Simulation summary

According to r2SCAN, Mn23B6 (Fm-3m) (remark: the magnetic order is undecided) has a largest atomic magnetic moment of 3.58 μ_B, a spontaneous magnetization of 0.24 T and an absolute value of the spin polarization at E_F of 35 %.
At the HSE06 with spin-orbit coupling level, Cu2MgGeSe4 (I-4, no. 82) shows an offset of the lowest direct bandgap above the fundamental bandgap (HSE06 hybrid functional with spin–orbit interaction) of 0.00 eV and a HSE06 band gap reduction due to spin-orbit coupling of 0.07 eV.
At the PBEsol level, Ba10La2Cu3O6N6 (Immm, no. 71) shows a magnetic moment of 0.00 Bohr magnetons per atom.
At the r2SCAN level, SrY2Zr6N9 (C2/m, no. 12) shows a magnetic moment of 0.00 Bohr magnetons per atom.